Task: estimate the r2SCAN result for Au11Cu2K3 (space group #12).
Answer: bulk elastic modulus 83 GPa

Q: What does r2SCAN+rVV10 give for PtCs2Te3 (space group #63)?
A: The volume per atom is 40.7 Å^3/atom.

Q: What does r2SCANh give for ReTa7La4Rb4O28 (space group #8)?
A: The calculated band gap Eg is 1.24 eV.

Task: estimate the r2SCAN result for the (010) surface of BiTi2Sb3 (space group #42).
Answer: surface energy σ 0.82 J m⁻²

Task: estimate the r2SCAN result for an O interstitial in Nb6GeTe (space group #200) (remark: in a cell of 16 atoms).
Answer: binding energy of an extra oxygen atom to the host lattice 2.28 eV and ΔV on adding one O atom 11.5 Å3

Q: What does r2SCAN give for Ga4Ag5Te9 (space group #5)?
A: The crystal density is 5.91 g/cm³, the energy above the lowest-energy combination of other phases is 17 meV atom⁻¹, the cohesion energy is 2.86 eV/atom and the density of states at the Fermi level is 0.32 per eV per atom.

Q: What does r2SCAN give for Zn2Y9La2SrS10 (space group #129)?
A: The crystal density is 4.86 g/cm³, the energy above the lowest-energy combination of other phases is 34 meV atom⁻¹, the cohesion energy is 5.27 eV/atom and the density of states at the Fermi level is 0.34 per eV per atom.

Q: What does r2SCAN give for the (11-2) surface of Y5TaWO12 (space group C2)?
A: The surface energy σ is 1.07 J m⁻².